{"compound": "single Ti adatom on monolayer h-BN under 3% of biaxial tension", "method": "r2SCAN+rVV10", "distance to the closest N atom at the transition state for the easiest surface hop [angstrom]": 2.33, "adatom z coordinate at the saddle point of the easiest hop, with the clean surface's topmost atom at z = 0 [angstrom]": 2.30, "Bader charge at the transition state of the lowest-barrier hop [e]": 0.36, "absolute Hirshfeld spin moment of the adatom at the saddle point of the easiest hop [μB]": 3.33}